Simulation summary

Formula & Symmetry & Theory & Remark & Formation energy [eV per atom] \\
\hline
K2CdSiSe4 & I-42m & GGA-PBEsol & - & -0.86 \\
WRuRhPt & Pmmm & optB88-vdW & - & -0.19 \\
ScTi2InC & P4/mmm & SOGGA & - & -0.63 \\
Sn3PbTe4 & Pm-3m & HSE & - & -0.31 \\
MoPtS2Se2 & P-6m2 & PET-OMat-S (machine-learned potential) & doubtful: it includes the strain energy of another functional's geometry & -0.22 \\
ordered Cs0.5Rb1.5Te0.75Se0.25 & Fmm2 & HSE & - & -1.13 \\
Pd6InSn & Fm-3m & GAM & - & -0.57 \\
InAlBSb3 & Pmn2_1 & optPBE-vdW & - & 0.15 \\